Computed values

Compound; Case; Theory; Remark; Result
HF2⁻ attack on a Si(OH)3-OSi(OH)3 cluster representing SiO2 with Si–O bond rupture in aqueous medium; 2 extra explicit H2O, [etchant] = 1 M, associative pathway; ωB97M-V/SMD//B3LYP-D4; this method missed its lab check; "Gibbs free energy of association of the separated reactants into the reactant complex at 25 °C -10.4 kJ/mol; activation free energy from the separated reactants to the first transition state (Si–F bond formation) at 25 °C 32.2 kJ/mol; G(adduct intermediate) − G(separated reactants) at 25 °C 15.5 kJ/mol; Gibbs free energy of TS2 (Si–O bond cleavage with H transfer) relative to the separated reactants at 25 °C 27.2 kJ/mol; free energy of the product complex with respect to the isolated reactants at 25 °C -2.3 kJ/mol"
the aqueous cleavage of the Al-O bond of [Al(OH)3-OSi(OH)3]⁻ (a cluster model of a silicate of Al) by OH⁻; 3 further explicit waters, etchant at 1 mol/L, hydrolysis; PBE0-D3(BJ)/SMD//B3LYP-D4; "this method missed its lab check; continuum solvation is poor at so high a charge; includes the metal's uptake of water; the metal may hold too few waters; forms with a further bridge, which can be much lower, were left out"; "Gibbs free energy of association of the separated reactants into the reactant complex at 25 °C -2.2 kJ/mol; free energy barrier to Al–O bond breaking measured from the isolated reactants at 25 °C 43.1 kJ/mol; free energy of the product complex with respect to the isolated reactants at 25 °C 14.8 kJ/mol"
aqueous etching reaction in which HF acts with ethanoic acid to split the Si–N bond of Si(NH2)3-N(SiH3)2 (a model cluster for Si3N4); with 3 extra water molecules treated explicitly, 1 mol L⁻¹ preassembled etchant, via an associative pathway; LC-ωPBE-D3(BJ)/SMD//B3LYP-D4; this method missed its lab check; "Gibbs free energy of association of the separated reactants into the reactant complex at 25 °C -11.9 kJ/mol; activation free energy from the separated reactants to the first transition state (Si–F bond formation) at 25 °C 3.2 kJ/mol; Gibbs free energy of the first intermediate (adduct) relative to the separated reactants at 25 °C -50.0 kJ/mol; ΔG(separated reactants → adduct Int2) at 25 °C -64.9 kJ/mol; free-energy change at 25 °C on going from the isolated reactants to the third transition state (formation of the Si-O bond) -36.9 kJ/mol; Int3 adduct free energy vs. free reactants (25 °C) -55.4 kJ/mol"
the aqueous oxidation of the Si-Si bond of SiH(OH)-SiH2 in the ring SiH(OH)(SiH2)3 (a cluster model of amorphous silicon) by HO2⁻; 3 further explicit waters, etchant at 1 mol/L, multistep oxidation; r2SCAN-D4/SMD//B3LYP-D4; this method missed its lab check; "Gibbs free energy of association of the separated reactants into the reactant complex at 25 °C -16.6 kJ/mol; activation free energy from the separated reactants to the first transition state (Si–O bond formation) at 25 °C 10.0 kJ/mol; G(adduct intermediate) − G(separated reactants) at 25 °C -20.0 kJ/mol; free energy of the second transition state (Si–O bond forming, Si–Si and O–O bonds breaking, hydrogen transfer) with respect to the isolated reactants at 25 °C -35.0 kJ/mol; free energy of the product complex with respect to the isolated reactants at 25 °C -567.1 kJ/mol"
Si–N bond rupture upon HF attack on the silicon nitride model compound Si(NH2)3-NHSiF3 in aqueous media; 3 extra explicit H2O, [etchant] = 1 M, associative pathway; LC-ωPBE-D3(BJ)/SMD//B3LYP-D4; this method missed its lab check; "Gibbs free energy of association of the separated reactants into the reactant complex at 25 °C 4.7 kJ/mol; activation free energy from the separated reactants to the first transition state (Si–F bond formation) at 25 °C 16.9 kJ/mol; Gibbs free energy of the first intermediate (adduct) relative to the separated reactants at 25 °C -56.2 kJ/mol; ΔG(separated reactants → adduct Int2) at 25 °C -17.7 kJ/mol; ΔG‡ of TS3 for Si–O formation with H transfer at 25 °C, measured from the separated reactants 32.0 kJ/mol; Int3 adduct free energy vs. free reactants (25 °C) -64.4 kJ/mol"
H3PO4-promoted Si–N hydrolysis of the silicon nitride model cluster Si(NH2)2(OH)-N(SiH3)2 in water; 3 extra explicit H2O, [etchant] = 1 M, associative pathway; ωB97M-V/C-PCM//B3LYP-D4; this method missed its lab check; "Gibbs free energy of association of the separated reactants into the reactant complex at 25 °C 12.1 kJ/mol; activation free energy from the separated reactants to the first transition state (Si–O bond formation) at 25 °C 10.7 kJ/mol; Gibbs free energy of the first intermediate (adduct) relative to the separated reactants at 25 °C -21.3 kJ/mol; ΔG of TS2 vs. separated reactants (H transfer, 25 °C) 7.4 kJ/mol; ΔG(separated reactants → adduct Int2) at 25 °C -38.1 kJ/mol; free-energy change at 25 °C on going from the isolated reactants to the third transition state (formation of the Si-O bond) -18.6 kJ/mol"
the aqueous cleavage of the Si-O bond of SiF3-OSO2OH (a cluster model of SiO2 in sulfuric acid) by water (helped by H3PO4); 3 further explicit waters, etchant at 1 mol/L, associative path; PBE0-D3(BJ)/SMD//B3LYP-D4; this method missed its lab check; "Gibbs free energy of association of the separated reactants into the reactant complex at 25 °C -53.3 kJ/mol; activation free energy from the separated reactants to the first transition state (Si–O bond formation) at 25 °C -35.3 kJ/mol; Gibbs free energy of the first intermediate (adduct) relative to the separated reactants at 25 °C -59.6 kJ/mol; Gibbs free energy of TS2 (Si–O bond formation) relative to the separated reactants at 25 °C -28.3 kJ/mol; ΔG(separated reactants → adduct Int2) at 25 °C -59.7 kJ/mol; Int3 adduct free energy vs. free reactants (25 °C) -46.0 kJ/mol"
HCl-induced Hf–O bond scission in Hf(OH)3-OSi(OH)3 (a cluster representing hafnium silicate) in water; pathway with the new ligand coordinating to the metal first, 3 additional explicit waters, preformed etchant complex at 1 mol/L; LC-ωPBE-D3(BJ)/SMD//B3LYP-D4; "this method missed its lab check; includes the metal's uptake of water; the metal may hold too few waters; forms with a further bridge, which can be much lower, were left out"; "Gibbs free energy of association of the separated reactants into the reactant complex at 25 °C -84.6 kJ/mol; activation free energy from the separated reactants to the first transition state (Hf–Cl bond formation) at 25 °C -37.8 kJ/mol; G_rel of the 1st intermediate (intact bond, new metal-bound group other than H2O, T = 25 °C, referenced to separated reactants) -73.9 kJ/mol; free energy of the second transition state (2 hydrogen transfers) with respect to the isolated reactants at 25 °C -32.1 kJ/mol; G_rel of intermediate 2 after coordination of a new non-water ligand to the metal and before bond cleavage (25 °C, reference: separated reactants) -38.0 kJ/mol; free energy of the product complex with respect to the isolated reactants at 25 °C -53.5 kJ/mol"